First-principles data

Calculations on a substitutional Ir impurity at the Co site ($\mathrm{Ir_{Co}}$) in Co$_3$V (space group Pm-3m, #221) (1 of 24 replaced) with HSE12s yield a D(E) averaged from about 0.4 eV below to about 0.4 eV above E$_F$ of 0.368 states/eV per atom.

With rev-vdW-DF2, we obtain for BiPd$_2$Sr (space group R-3m, #166) (remark: doubtful) a D(E) averaged from about 0.4 eV below to about 0.4 eV above E$_F$ of 0.482 states/eV per atom.

Calculations on a substitutional C impurity at the N site (CN) (site 3 of 4) in ordered Ga$_{1.5}$Al$_{1.5}$N$_2$P (space group P3m1, #156) (1 of 12 replaced) with r2SCAN+SOC yield a D(E) averaged from about 0.4 eV below to about 0.4 eV above E$_F$ of 0.053 states/eV per atom.

Calculations on a neutral Ca vacancy (VCa) (9-fold site) in Ca$_5$Cu$_2$In (space group Fmmm, #69) (32 atoms per supercell) with HSE yield a D(E) averaged from about 0.4 eV below to about 0.4 eV above E$_F$ of 0.513 states/eV per atom.

With mBEEF, we obtain for a substitutional Pb impurity at the Ti site (PbTi) in CoTi (space group Pm-3m, #221) (1 of 16 replaced) a D(E) averaged from about 0.4 eV below to about 0.4 eV above E$_F$ of 0.569 states/eV per atom, a degree of spin polarisation around E$_F$ of 57.97 %, a net μ$_{spin}$ per cell of 14.89 μB and a largest single-site spin moment (m$_{max}$) of 1.373 μB.

With OFR2, we obtain for neutral H at an interstitial site ($\mathrm{H_{i}}$) in In$_3$Mg$_{12}$Rh (space group P4/mmm, #123) (32 atoms per supercell) a D(E) averaged from about 0.4 eV below to about 0.4 eV above E$_F$ of 0.418 states/eV per atom.

With MS0, we obtain for Se$_5$Sn$_6$ (space group C2/m, #12) a D(E) averaged from about 0.4 eV below to about 0.4 eV above E$_F$ of 0.327 states/eV per atom.

With rVV10, we obtain for Al$_{10}$CoNi$_3$Ti$_2$ (space group Amm2, #38) a D(E) averaged from about 0.4 eV below to about 0.4 eV above E$_F$ of 0.374 states/eV per atom.

With r2SCAN+rVV10, we obtain for a substitutional Al impurity at the Mn site (AlMn) in Ga$_4$Mn (space group Im-3m, #229) (1 of 8 replaced) a D(E) averaged from about 0.4 eV below to about 0.4 eV above E$_F$ of 0.327 states/eV per atom, a degree of spin polarisation around E$_F$ of 3.17 % and a largest single-site spin moment (m$_{max}$) of 2.051 μB.

With BLYP, we obtain for Mo$_2$Ti$_2$V (space group R-3m, #166) a D(E) averaged from about 0.4 eV below to about 0.4 eV above E$_F$ of 1.249 states/eV per atom.

With HSE, we obtain for NbPt$_2$ (space group Immm, #71) a D(E) averaged from about 0.4 eV below to about 0.4 eV above E$_F$ of 0.436 states/eV per atom.

Calculations on Bi substituting for Nb (site 1 of 2) in Nb2WMoSe8 (space group P3m1) (1 in 8) with r²SCAN yield a D(E) averaged from about 0.4 eV below to about 0.4 eV above E$_F$ of 0.308 states/eV per atom.

With HSE, we obtain for a neutral Cu vacancy (VCu) (site 2 of 3) in Al$_4$Cu$_3$Ru (space group P4/mmm, #123) (32 atoms per supercell) a D(E) averaged from about 0.4 eV below to about 0.4 eV above E$_F$ of 0.277 states/eV per atom.

With HSE, we obtain for neutral N at an interstitial site ($\mathrm{N_{i}}$) in C$_2$In$_3$La$_9$ (space group P-3m1, #164) (28 atoms per supercell) a D(E) averaged from about 0.4 eV below to about 0.4 eV above E$_F$ of 0.472 states/eV per atom.

With AM05, we obtain for the neutral Si self-interstitial ($\mathrm{Si_{i}}$) in C$_4$SiTi$_2$W (space group Pm, #6) (32 atoms per supercell) a D(E) averaged from about 0.4 eV below to about 0.4 eV above E$_F$ of 0.374 states/eV per atom.

Calculations on Ti substituting for Zr in 1T-ZrTe2 (space group P-3m1) (25% Ti) with LDA yield a D(E) averaged from about 0.4 eV below to about 0.4 eV above E$_F$ of 0.395 states/eV per atom.

With GGA-PBEsol, we obtain for neutral Cu on the Sn site (CuSn) in CuPd$_2$Sn (space group P4/mmm, #123) (32 atoms per supercell) (remark: doubtful: the average over energy may be far from the value at the Fermi level itself, and can even change the other way) a D(E) averaged from about 0.4 eV below to about 0.4 eV above E$_F$ of 0.336 states/eV per atom.

Calculations on a neutral Nb vacancy (VNb) (10-fold site) in Nb$_4$Sn$_3$ (space group I4/mmm, #139) (35 atoms per supercell) with GGA-PBEsol yield a D(E) averaged from about 0.4 eV below to about 0.4 eV above E$_F$ of 0.597 states/eV per atom.

Calculations on S$_4$Se$_4$TaW$_3$ (space group Cm, #8) with r2SCAN+D3(BJ)-ATM+SOC yield a D(E) averaged from about 0.4 eV below to about 0.4 eV above E$_F$ of 0.243 states/eV per atom.

With rev-vdW-DF2, we obtain for a neutral Ir vacancy (VIr) in AlCuIrPt (space group F-43m, #216) (32 atoms per supercell) a D(E) averaged from about 0.4 eV below to about 0.4 eV above E$_F$ of 0.412 states/eV per atom.

Calculations on CaNRh (space group P4/mmm, #123) with r²SCAN yield a D(E) averaged from about 0.4 eV below to about 0.4 eV above E$_F$ of 0.379 states/eV per atom.

With r2SCAN+SOC, we obtain for a substitutional Au impurity at the Nb site (AuNb) (11-fold site) in Nb$_5$Si$_3$ (space group I4/mcm, #140) (5% Au doping) a D(E) averaged from about 0.4 eV below to about 0.4 eV above E$_F$ of 0.392 states/eV per atom.

Calculations on a substitutional Si impurity at the Sn site (SiSn) (site 2 of 3) in Ge$_{11}$Sn$_3$ (space group R3m, #160) (1 of 9 replaced) with r²SCAN yield a D(E) averaged from about 0.4 eV below to about 0.4 eV above E$_F$ of 0.042 states/eV per atom.

Calculations on a substitutional As impurity at the Si site (AsSi) (site 2 of 7) in CSi$_7$ (space group Pm, #6) (1 of 28 replaced) with r²SCAN yield a D(E) averaged from about 0.4 eV below to about 0.4 eV above E$_F$ of 0.134 states/eV per atom.